| formula | space group | case | functional | result |
|---|---|---|---|---|
| MgZnSe2 | P3m1 | (11-20) surface, 8.3 Å film | PBE | mean distance to the nearest neighbour 2.463 Å; distance between the film's outermost nuclei 6.724 Å; shortest distance between two atoms 2.394 Å |
| SnCuO2 | P4mm, No. 99 | 2D sheet, 2 layers | rev-vdW-DF2 | mean distance to the nearest neighbour 2.021 Å; height between the outermost atoms 6.045 Å; mean spacing of the layers 4.477 Å |
| L12 AuCu3 | Pm-3m | (111) surface, 6.6 Å film | PBE | mean distance to the nearest neighbour 2.629 Å; distance between the film's outermost nuclei 4.446 Å; shortest distance between two atoms 2.604 Å |
| MoW | Cmmm, No. 65 | (010) facet, 6.7 Å film | PBEsol | mean distance to the nearest neighbour 2.661 Å; distance between the film's outermost nuclei 4.309 Å; shortest distance between two atoms 2.655 Å |